DFT results

Formula & Space group & System & Theory & Remark & Result \\
\hline
Ag3AsSe4 & Pmn21 & (100) surface, 8.0 Å film & HSE & - & electron affinity χ 3.23 eV \\
Sr2ZnO2I2 & I4/mmm & sheet, 2 layers & GGA-PBEsol & - & valence band maximum below the vacuum level 5.21 eV \\
francium yttrium indium iodide Fr2YInI6 & Fm-3m & substitutional Cl on the I site (Cl_I), 1-in-24 replacement & GGA-PBEsol & doubtful: this method may have relaxed the cell to another structure than the given one & substitutional energy -0.78 eV \\
magnesium yttrium nitride MgY2N & P6_3/mmc & substitutional Co on the Mg site (Co_Mg), 1-in-8 replacement & r²SCAN & doubtful: the cells may be in different spin or electronic states, so their differences needn't come from the stated change & substitutional energy 1.01 eV \\
W-Ru-Al compound WRu3Al2 & - & thin film exposing the (110) face, ~8 Å slab cut parallel to the {110} planes of the cubic parent structure & LDA & - & work function 5.09 eV \\
Hf3S4Te2 & P3m1 & neutral vacancy on the Hf sublattice (V_Hf) (site 1 of 3), 36-atom supercell, referenced to the pure elements & r²SCAN & doubtful: it includes the strain energy of another functional's geometry & formation energy E_f 4.85 eV \\
Mg8Pd2Sn3 & Cmmm & - & r²SCAN & - & V/N 22.2 A^3/atom \\
calcium palladium germanide CaPdGe & P2_1/c & (010) face, 8.6 Å thick film & HSE & doubtful: it includes the strain energy of another functional's geometry & surface energy per unit area 1.08 J/m² \\
sodium holmium chloride Na3HoCl6 & P2_1/c & (010) face, 7.2 Å thick film & HLE17 & - & electron affinity χ 7.74 eV \\
Hf-Zr compound HfZr2 & Cmcm & (001) face, 7.6 Å thick film & r²SCAN & - & surface energy per unit area 1.86 J/m² \\
Ir3Ni5Si8 & Cm & Pd substituting for Ir (6-fold site), 1 in 6 & r²SCAN & - & density of states N(E) averaged over approximately E_F ± 0.4 eV 0.234 states/eV per atom \\
Cu2ZnGeSTe3 & Cm & - & BEEF-vdW & - & density of states N(E) averaged over approximately E_F ± 0.4 eV 0.149 states/eV per atom \\
Heusler TiCu2Al & - & substitutional Cd on the Al site (Cd_Al), 1-in-8 replacement & PBEsol+DMFT & - & largest long-lived d-shell local moment in the paramagnetic state 0.155 μ_B; largest instantaneous d-shell moment m_inst 1.676 μ_B \\
Rb2TeO2F4 & I4/m & - & GGA-PBEsol & - & E_f -2.09 eV per atom \\
sodium niobium selenide Na3NbSe4 & I-43m & - & PET-OMAD-S (machine-learned potential) & - & stiffness matrix element C11 38.64 GPa; stiffness matrix element C12 10.73 GPa; stiffness matrix element C44 -1.71 GPa \\
MgZn4Se4Te & Cm & - & GGA-PBEsol & - & isotropic aggregate V_S 2.185 km s⁻¹; Debye temperature (elastic) 251.9 K \\